| crystal | space group | functional | cell volume per atom [Å³ per atom] |
|---|---|---|---|
| niobium gallium carbide MAX phase | - | r²SCAN | 14.5 |
| HfW7Si16O48 | No. 5 | r²SCAN+U | 12.4 |